Computed values

PBEsol + non-self-consistent spin-orbit coupling on rescaled r2SCAN geometries run on cubic tantalum metal (Ta) (space group Im-3m), freestanding 1.15-nm-thick (111)-oriented thin film, conduction along [10-1] at 300 K, 12 atomic planes thick (remark: not checked against measurements; functionals differ widely on its moments) finished: ballistic Landauer conductance per width = 8.14 G₀/nm, G_ballistic/A = 0.555 ×10¹⁵ S/m², ratio of ballistic conductance per cross-sectional area to that of the bulk = 0.307, conductivity ratio σ/σ_bulk assuming equal, constant relaxation times = 0.0946
PBEsol on rescaled r2SCAN geometries run on orthorhombic titanium disilicide (TiSi2) (space group Fddd), freestanding 0.64-nm-thick (001)-oriented thin film, short axis a, long axis c, 3 layers of atoms, ordered O adsorption on the top surface only, areal density 5.1 at./nm², temperature 300 K, transport direction [1-10] (remark: not checked against measurements) finished: ballistic Landauer conductance per width = 2.55 G₀/nm, G_ballistic/A = 0.310 ×10¹⁵ S/m², ratio of ballistic conductance per cross-sectional area to that of the bulk = 0.496, conductivity ratio σ/σ_bulk assuming equal, constant relaxation times = 0.187, ballistic conductance ratio G/G_clean (same crystallographic direction) = 0.609
r2SCAN run on hexagonal ruthenium metal (Ru) (space group P63/mmc), freestanding 1.76-nm-thick (11-20)-oriented thin film, conduction along [1-100] at 300 K, 13 atomic planes thick (remark: not checked against measurements; magnetic here, unlike the bulk, perhaps spuriously; functionals differ widely on its moments) finished: ballistic Landauer conductance per unit width at μ − E_F = -0.2 eV = 15.5 G₀/nm, ballistic Landauer conductance per unit width at μ − E_F = -0.1 eV = 16.5 G₀/nm, ballistic Landauer conductance per unit width at μ − E_F = +0.1 eV = 18.4 G₀/nm, ballistic Landauer conductance per unit width at μ − E_F = +0.2 eV = 19.7 G₀/nm
r2SCAN run on CoSi (space group P213), free-standing 0.66 nm thick (100) film, 12 atomic layers, both faces Co/Si-terminated and cut 1.32 Å above the next Co/Si layer, 300 K, current along the less conductive in-plane <100> axis (remark: not checked against measurements; magnetic here, unlike the bulk, perhaps spuriously; functionals differ widely on its moments) finished: ballistic Landauer conductance per width = 2.48 G₀/nm, G_ballistic/A = 0.292 ×10¹⁵ S/m², ratio of ballistic conductance per cross-sectional area to that of the bulk = 4.45, conductivity ratio σ/σ_bulk assuming equal, constant relaxation times = 6.49, percentage of ballistic conductance carried by majority-spin electrons = 50 %
PBEsol + non-self-consistent spin-orbit coupling on rescaled r2SCAN geometries run on Mo (space group Im-3m), free-standing 4.01 nm thick (110) film, 18 atomic layers, 300 K, current along [001] (remark: not checked against measurements) finished: ballistic Landauer conductance per width = 65.3 G₀/nm, G_ballistic/A = 1.27 ×10¹⁵ S/m², ratio of ballistic conductance per cross-sectional area to that of the bulk = 0.980, conductivity ratio σ/σ_bulk assuming equal, constant relaxation times = 0.893
RPBE on rescaled r2SCAN geometries run on cubic metallic rhodium (Rh) (space group Fm-3m), freestanding 0.67-nm-thick (110)-oriented thin film, conduction along [1-10] at 300 K, 5 atomic planes thick (remark: not checked against measurements; functionals differ widely on its moments) finished: ballistic Landauer conductance per width = 15.0 G₀/nm, G_ballistic/A = 1.70 ×10¹⁵ S/m², ratio of ballistic conductance per cross-sectional area to that of the bulk = 0.753, conductivity ratio σ/σ_bulk assuming equal, constant relaxation times = 0.571, percentage of ballistic conductance carried by majority-spin electrons = 50 %
PBEsol on rescaled r2SCAN geometries run on tetragonal tantalum monoarsenide (TaAs) (space group I41md), freestanding 1.72-nm-thick (100)-oriented thin film, conduction along [010] at 300 K, 10 atomic planes thick (remark: not checked against measurements) finished: ballistic Landauer conductance per unit width at μ − E_F = -0.2 eV = 4.11 G₀/nm, ballistic Landauer conductance per unit width at μ − E_F = -0.1 eV = 4.55 G₀/nm, ballistic Landauer conductance per unit width at μ − E_F = +0.1 eV = 2.89 G₀/nm, ballistic Landauer conductance per unit width at μ − E_F = +0.2 eV = 4.42 G₀/nm
PBEsol on rescaled r2SCAN geometries run on cubic titanium mononitride (TiN) (space group Fm-3m), freestanding 0.42-nm-thick (100)-oriented thin film, conduction along [001] at 300 K, 2 atomic planes thick (remark: not checked against measurements) finished: ballistic Landauer conductance per unit width at μ − E_F = -0.2 eV = 6.45 G₀/nm, ballistic Landauer conductance per unit width at μ − E_F = -0.1 eV = 6.13 G₀/nm, ballistic Landauer conductance per unit width at μ − E_F = +0.1 eV = 8.23 G₀/nm, ballistic Landauer conductance per unit width at μ − E_F = +0.2 eV = 9.22 G₀/nm
RPBE on rescaled r2SCAN geometries run on cubic wolfram (W) (space group Im-3m), freestanding 0.67-nm-thick (110)-oriented thin film, conduction along [1-1-1] at 300 K, 3 atomic planes thick (remark: not checked against measurements) finished: ballistic Landauer conductance per width = 12.1 G₀/nm, G_ballistic/A = 1.38 ×10¹⁵ S/m², ratio of ballistic conductance per cross-sectional area to that of the bulk = 1.60, conductivity ratio σ/σ_bulk assuming equal, constant relaxation times = 1.20
r2SCAN run on cubic nickel monoaluminide (NiAl) (space group Pm-3m), freestanding 0.74-nm-thick (111)-oriented thin film, 9 atomic planes, Al termination on each side, ordered Cl adsorption on the top surface at 7.1 atoms nm⁻², [10-1] transport at 300 K (remark: not checked against measurements) finished: ballistic Landauer conductance per unit width at μ − E_F = -0.2 eV = 7.47 G₀/nm, ballistic Landauer conductance per unit width at μ − E_F = -0.1 eV = 8.00 G₀/nm, ballistic Landauer conductance per unit width at μ − E_F = +0.1 eV = 9.66 G₀/nm, ballistic Landauer conductance per unit width at μ − E_F = +0.2 eV = 10.1 G₀/nm
RPBE on rescaled r2SCAN geometries run on CoSi2 (space group Fm-3m), free-standing 0.82 nm thick (111) film, 8 atomic layers, both faces Si-terminated and cut 1.53 Å above the next Si layer, 300 K, current along [1-21] (remark: not checked against measurements) finished: ballistic Landauer conductance per width = 6.50 G₀/nm, G_ballistic/A = 0.607 ×10¹⁵ S/m², ratio of ballistic conductance per cross-sectional area to that of the bulk = 0.761, conductivity ratio σ/σ_bulk assuming equal, constant relaxation times = 0.668
PBEsol on rescaled r2SCAN geometries run on cubic ruthenium monoaluminide (RuAl) (space group Pm-3m), freestanding 0.42-nm-thick (110)-oriented thin film, conduction along [001] at 300 K, 2 atomic planes thick (remark: not checked against measurements) finished: ballistic Landauer conductance per unit width at μ − E_F = -0.2 eV = 5.90 G₀/nm, ballistic Landauer conductance per unit width at μ − E_F = -0.1 eV = 5.70 G₀/nm, ballistic Landauer conductance per unit width at μ − E_F = +0.1 eV = 4.52 G₀/nm, ballistic Landauer conductance per unit width at μ − E_F = +0.2 eV = 4.32 G₀/nm
RPBE on rescaled PBEsol geometries run on cubic cobalt monoaluminide (CoAl) (space group Pm-3m), freestanding 1.2-nm-thick (110)-oriented thin film, 6-atomic-layer slab, ordered Cl adsorption on the top side at a coverage of 8.9 × 10¹⁴ atoms/cm², conduction along [1-10] at 300 K (remark: not checked against measurements; the adsorbed atoms are so close that they probably repel and overlap) finished: ballistic Landauer conductance per unit width at μ − E_F = -0.2 eV = 6.53 G₀/nm, ballistic Landauer conductance per unit width at μ − E_F = -0.1 eV = 5.56 G₀/nm, ballistic Landauer conductance per unit width at μ − E_F = +0.1 eV = 4.87 G₀/nm, ballistic Landauer conductance per unit width at μ − E_F = +0.2 eV = 5.27 G₀/nm
r2SCAN run on cubic scandium trialuminide (Al3Sc) (space group Pm-3m), freestanding 3.07-nm-thick (111)-oriented thin film, 13-atomic-layer slab, ordered N adsorption on the top side at a coverage of 3.5 × 10¹⁴ atoms/cm², conduction along [1-21] at 300 K (remark: not checked against measurements) finished: ballistic Landauer conductance per unit width at μ − E_F = -0.2 eV = 14.2 G₀/nm, ballistic Landauer conductance per unit width at μ − E_F = -0.1 eV = 13.8 G₀/nm, ballistic Landauer conductance per unit width at μ − E_F = +0.1 eV = 13.3 G₀/nm, ballistic Landauer conductance per unit width at μ − E_F = +0.2 eV = 13.0 G₀/nm
RPBE on rescaled r2SCAN geometries run on orthorhombic titanium monosilicide (TiSi) (space group Pnma), freestanding 1.25-nm-thick (001)-oriented thin film, 20 atomic layers thick, each surface Si/Ti-terminated and cut 1.13 Å above the underlying Si/Ti layer, T = 300 K, current in the [100] direction (remark: not checked against measurements) finished: ballistic Landauer conductance per unit width at μ − E_F = -0.2 eV = 4.23 G₀/nm, ballistic Landauer conductance per unit width at μ − E_F = -0.1 eV = 3.09 G₀/nm, ballistic Landauer conductance per unit width at μ − E_F = +0.1 eV = 3.71 G₀/nm, ballistic Landauer conductance per unit width at μ − E_F = +0.2 eV = 3.66 G₀/nm
r2SCAN run on RuSi (space group Pm-3m), free-standing 0.76 nm thick (111) film, 9 atomic layers, both faces Si-terminated, 300 K, current along [1-21] (remark: not checked against measurements) finished: ballistic Landauer conductance per unit width at μ − E_F = -0.2 eV = 7.63 G₀/nm, ballistic Landauer conductance per unit width at μ − E_F = -0.1 eV = 7.07 G₀/nm, ballistic Landauer conductance per unit width at μ − E_F = +0.1 eV = 6.25 G₀/nm, ballistic Landauer conductance per unit width at μ − E_F = +0.2 eV = 4.61 G₀/nm
PBEsol on rescaled r2SCAN geometries run on Al (space group Fm-3m), free-standing 1.15 nm thick (111) film, 5 atomic layers, with 7.3 H atoms/nm² adsorbed in an ordered layer on the top face, 300 K, current along [1-21] (remark: not checked against measurements) finished: ballistic Landauer conductance per unit width at μ − E_F = -0.2 eV = 14.5 G₀/nm, ballistic Landauer conductance per unit width at μ − E_F = -0.1 eV = 15.0 G₀/nm, ballistic Landauer conductance per unit width at μ − E_F = +0.1 eV = 15.5 G₀/nm, ballistic Landauer conductance per unit width at μ − E_F = +0.2 eV = 15.4 G₀/nm
r2SCAN run on NiSi (space group Pnma), free-standing 3.07 nm thick (100) film, 48 atomic layers, both faces Si-terminated and cut 0.87 Å above the next Ni layer, 300 K, current along [001] (remark: not checked against measurements) finished: ballistic Landauer conductance per unit width at μ − E_F = -0.2 eV = 14.2 G₀/nm, ballistic Landauer conductance per unit width at μ − E_F = -0.1 eV = 15.4 G₀/nm, ballistic Landauer conductance per unit width at μ − E_F = +0.1 eV = 16.2 G₀/nm, ballistic Landauer conductance per unit width at μ − E_F = +0.2 eV = 16.5 G₀/nm
RPBE on rescaled r2SCAN geometries run on hexagonal molybdenum monophosphide (MoP) (space group P-6m2), freestanding 1.68-nm-thick (10-10)-oriented thin film, thickness: 12 atomic layers, surfaces: nonequivalent, top termination: P, temperature: 300 K, current direction: [1-210] (remark: not checked against measurements) finished: ballistic Landauer conductance per unit width at μ − E_F = -0.2 eV = 11.8 G₀/nm, ballistic Landauer conductance per unit width at μ − E_F = -0.1 eV = 12.1 G₀/nm, ballistic Landauer conductance per unit width at μ − E_F = +0.1 eV = 11.7 G₀/nm, ballistic Landauer conductance per unit width at μ − E_F = +0.2 eV = 11.4 G₀/nm
r2SCAN run on tetragonal titanium trialuminide (Al3Ti) (space group I4/mmm), freestanding 1.14-nm-thick (112)-oriented thin film, D022 structure, 5 atomic layers, 300 K, current along [11-1] (remark: not checked against measurements; magnetic here, unlike the bulk, perhaps spuriously; functionals differ widely on its moments) finished: ballistic Landauer conductance per unit width at μ − E_F = -0.2 eV = 6.47 G₀/nm, ballistic Landauer conductance per unit width at μ − E_F = -0.1 eV = 6.41 G₀/nm, ballistic Landauer conductance per unit width at μ − E_F = +0.1 eV = 6.02 G₀/nm, ballistic Landauer conductance per unit width at μ − E_F = +0.2 eV = 5.74 G₀/nm
r2SCAN run on cubic elemental silver (Ag) (space group Fm-3m), freestanding 0.71-nm-thick (111)-oriented thin film, conduction along [10-1] at 300 K, 3 atomic planes thick (remark: not checked against measurements) finished: ballistic Landauer conductance per unit width at μ − E_F = -0.2 eV = 8.17 G₀/nm, ballistic Landauer conductance per unit width at μ − E_F = -0.1 eV = 8.60 G₀/nm, ballistic Landauer conductance per unit width at μ − E_F = +0.1 eV = 8.88 G₀/nm, ballistic Landauer conductance per unit width at μ − E_F = +0.2 eV = 8.77 G₀/nm
r2SCAN run on cubic gold (Au) (space group Fm-3m), freestanding 0.48-nm-thick (111)-oriented thin film, conduction along [1-21] at 300 K, 2 atomic planes thick (remark: not checked against measurements) finished: ballistic Landauer conductance per width = 5.64 G₀/nm, G_ballistic/A = 0.916 ×10¹⁵ S/m², ratio of ballistic conductance per cross-sectional area to that of the bulk = 1.06, conductivity ratio σ/σ_bulk assuming equal, constant relaxation times = 1.06
PBEsol on rescaled r2SCAN geometries run on hexagonal tantalum mononitride (TaN) (space group P-6m2), freestanding 0.72-nm-thick (0001)-oriented thin film, 5 atomic planes, Ta termination on each side, ordered Cl adsorption on the top surface at 6.7 atoms nm⁻², [11-20] transport at 300 K (remark: not checked against measurements; a slightly lower magnetic state may exist; the adsorbed atoms are so close that they probably repel and overlap) finished: ballistic Landauer conductance per unit width at μ − E_F = -0.2 eV = 6.56 G₀/nm, ballistic Landauer conductance per unit width at μ − E_F = -0.1 eV = 5.68 G₀/nm, ballistic Landauer conductance per unit width at μ − E_F = +0.1 eV = 3.51 G₀/nm, ballistic Landauer conductance per unit width at μ − E_F = +0.2 eV = 2.78 G₀/nm
RPBE on rescaled PBEsol geometries run on Pt (space group Fm-3m), free-standing 3.05 nm thick (110) film, 22 atomic layers, 300 K, current along [001] (remark: not checked against measurements) finished: ballistic Landauer conductance per unit width at μ − E_F = -0.2 eV = 66.8 G₀/nm, ballistic Landauer conductance per unit width at μ − E_F = -0.1 eV = 68.3 G₀/nm, ballistic Landauer conductance per unit width at μ − E_F = +0.1 eV = 53.1 G₀/nm, ballistic Landauer conductance per unit width at μ − E_F = +0.2 eV = 42.8 G₀/nm
PBEsol on rescaled r2SCAN geometries run on tetragonal copper dialuminide (CuAl2) (space group I4/mcm), freestanding 1.1-nm-thick (100)-oriented thin film, [001] transport at 300 K, 11-atomic-layer slab with two Al-terminated surfaces, each cleaved 1.09 Å above the underlying Al layer (remark: not checked against measurements) finished: ballistic Landauer conductance per width = 14.4 G₀/nm, G_ballistic/A = 1.01 ×10¹⁵ S/m², ratio of ballistic conductance per cross-sectional area to that of the bulk = 0.886, conductivity ratio σ/σ_bulk assuming equal, constant relaxation times = 0.782
r2SCAN run on tetragonal dimolybdenum nitride (Mo2N) (space group I41/amd), freestanding 0.75-nm-thick (101)-oriented thin film, 12-atomic-layer slab, Mo-terminated on both sides, unrelaxed spacing of 0.94 Å to the subsurface Mo/N layer, T = 300 K, transport along [1-1-1] (remark: not checked against measurements) finished: ballistic Landauer conductance per unit width at μ − E_F = -0.2 eV = 6.21 G₀/nm, ballistic Landauer conductance per unit width at μ − E_F = -0.1 eV = 5.05 G₀/nm, ballistic Landauer conductance per unit width at μ − E_F = +0.1 eV = 5.16 G₀/nm, ballistic Landauer conductance per unit width at μ − E_F = +0.2 eV = 4.42 G₀/nm
PBEsol + non-self-consistent spin-orbit coupling on rescaled r2SCAN geometries run on Ir (space group Fm-3m), free-standing 3.11 nm thick (111) film, 14 atomic layers, 300 K, current along [1-21] (remark: not checked against measurements) finished: ballistic Landauer conductance per unit width at μ − E_F = -0.2 eV = 64.6 G₀/nm, ballistic Landauer conductance per unit width at μ − E_F = -0.1 eV = 64.5 G₀/nm, ballistic Landauer conductance per unit width at μ − E_F = +0.1 eV = 63.4 G₀/nm, ballistic Landauer conductance per unit width at μ − E_F = +0.2 eV = 63.7 G₀/nm
r2SCAN run on ZrN (space group Fm-3m), free-standing 0.66 nm thick (111) film, 5 atomic layers, both faces Zr-terminated, 300 K, current along [10-1] (remark: not checked against measurements; magnetic here, unlike the bulk, perhaps spuriously) finished: ballistic Landauer conductance per width = 4.72 G₀/nm, G_ballistic/A = 0.553 ×10¹⁵ S/m², ratio of ballistic conductance per cross-sectional area to that of the bulk = 0.490, conductivity ratio σ/σ_bulk assuming equal, constant relaxation times = 0.158, percentage of ballistic conductance carried by majority-spin electrons = 23 %
r2SCAN run on orthorhombic platinum monosilicide (PtSi) (space group Pnma), freestanding 0.54-nm-thick (010)-oriented thin film, conduction along [001] at 300 K, 3 atomic planes thick (remark: not checked against measurements) finished: ballistic Landauer conductance per unit width at μ − E_F = -0.2 eV = 3.33 G₀/nm, ballistic Landauer conductance per unit width at μ − E_F = -0.1 eV = 3.34 G₀/nm, ballistic Landauer conductance per unit width at μ − E_F = +0.1 eV = 3.06 G₀/nm, ballistic Landauer conductance per unit width at μ − E_F = +0.2 eV = 3.12 G₀/nm
PBEsol on rescaled r2SCAN geometries run on tetragonal niobium monoarsenide (NbAs) (space group I41md), freestanding 0.59-nm-thick (001)-oriented thin film, asymmetric slab of 4 atomic layers, Nb-terminated top surface, 300 K, transport along the higher-conductivity in-plane <100> direction (remark: not checked against measurements) finished: ballistic Landauer conductance per width = 4.73 G₀/nm, G_ballistic/A = 0.627 ×10¹⁵ S/m², ratio of ballistic conductance per cross-sectional area to that of the bulk = 11.5, conductivity ratio σ/σ_bulk assuming equal, constant relaxation times = 7.35, percentage of ballistic conductance carried by majority-spin electrons = 54 %
PBEsol on rescaled r2SCAN geometries run on cubic AlIr (space group Pm-3m), freestanding 3.03-nm-thick (111)-oriented thin film, 35 atomic layers thick, Al-terminated top and bottom, current in the [1-21] direction at 300 K (remark: not checked against measurements) finished: ballistic Landauer conductance per unit width at μ − E_F = -0.2 eV = 13.9 G₀/nm, ballistic Landauer conductance per unit width at μ − E_F = -0.1 eV = 12.2 G₀/nm, ballistic Landauer conductance per unit width at μ − E_F = +0.1 eV = 11.8 G₀/nm, ballistic Landauer conductance per unit width at μ − E_F = +0.2 eV = 11.9 G₀/nm
RPBE on rescaled r2SCAN geometries run on tetragonal tungsten silicide (WSi2) (space group I4/mmm), freestanding 0.68-nm-thick (110)-oriented thin film, 3-atomic-layer slab, ordered N adsorption on the top side at a coverage of 5.6 × 10¹⁴ atoms/cm², conduction along [1-1-1] at 300 K (remark: not checked against measurements) finished: ballistic Landauer conductance per unit width at μ − E_F = -0.2 eV = 6.67 G₀/nm, ballistic Landauer conductance per unit width at μ − E_F = -0.1 eV = 6.22 G₀/nm, ballistic Landauer conductance per unit width at μ − E_F = +0.1 eV = 5.68 G₀/nm, ballistic Landauer conductance per unit width at μ − E_F = +0.2 eV = 4.80 G₀/nm